Computed values

- monoclinic Ti₃TaMn₄ (space group C2/m, monoclinic): HISS (remark: doubtful: it includes the strain energy of another functional's geometry) energy relative to the Pmmm order -3.180 meV/atom
- monoclinic Ta₄W₃Ru (space group C2/m, monoclinic): MS-B86bl (remark: doubtful: it includes the strain energy of another functional's geometry) energy relative to the Pmmm order -0.779 meV/atom